First-principles data

| compound | case | method | remark | relative energy with respect to AbC AbC stacking [meV per unit cell] | spacing of the atomic planes bounding the van der Waals gap [Å] | ΔV (top vacuum − bottom vacuum) [mV] |
|---|---|---|---|---|---|---|
| HfSSe/ZrS2 heterobilayer (top/bottom) in AbC/CaB stacking, upper layer S-Hf-Se bottom to top | sites lettered from the bottom, anions in capitals, strained to a common lattice | DFT (LDA) | not checked against measurements | 68.06 | 3.334 | 10.5 |